At the r2SCAN meta-GGA level, iron replacing magnesium (Fe$_{\mathrm{Mg}}$) in Zn$_3$MgSe$_4$ (#215) (an ordered alloy) shows a minimum Fe–Se interatomic distance in charge state +1 of 2.43 angstrom, an off-center displacement of Fe (charge state +1) of 0.00 angstrom, a minimum Fe–Se interatomic distance in charge state 0 of 2.48 angstrom, an off-center displacement of Fe (charge state 0) of 0.00 angstrom, a minimum Fe–Se interatomic distance in charge state -1 of 2.44 angstrom and an off-center displacement of Fe (charge state -1) of 0.00 angstrom.